Simulation summary

1. amorphous Si3N4 with 4.3 NH2 and 4.3 NH per nm², reaction [C5H7O2]* + HfCpCl3 → Cl* + [C5H7O2]Hf(C5H5)Cl2 (HfCpCl3 = trichloro(cyclopentadienyl)hafnium) at a full inhibitor layer of acetylacetone (enol) (bound by Hacac + NH2* → C5H7O2* + NH3; 3.4 per nm²), 1.16 nm² cell, gas at 10 Pa: transition-state theory on HSE06-D3(BJ)//r2SCAN+rVV10 (remark: not checked against measurements; from a constrained structure, not a true saddle; its edge-sharing tetrahedra may be unusually reactive; one patch of a glass that a learned potential made; the slab has a lower form; with estimated vibrations) Arrhenius activation energy of the surface reaction starting from the adsorbed state at 250 °C 4.58 eV, log10 of the forward rate constant from the adsorbed state (s⁻¹) at 250 °C -31.0, lg of the reactive collision probability at the surface at 250 °C -40.7
2. amorphous SiO2 with 4.1 OH/nm², reaction O-H* + MoO2Cl2 → O-MoO2Cl* + HCl at a full inhibitor layer of bis(dimethylamino)dimethylsilane (bound by SiMe2(NMe2)2 + H* → SiC4H12N* + C2H7N; 2.1 per nm²), lateral cell area 1.45 nm², under 10 Pa of gas: transition-state theory on optB88-vdW//r2SCAN+rVV10 (remark: not checked against measurements; one patch of a glass that a learned potential made; the slab has a lower form; with estimated vibrations) Arrhenius activation energy of the surface reaction starting from the adsorbed state at 400 °C 0.87 eV, log10 of the forward rate constant from the adsorbed state (s⁻¹) at 400 °C 6.7, log10 of the reverse rate constant in s⁻¹ at 400 °C 10.9, lg of the reactive collision probability at the surface at 400 °C -4.6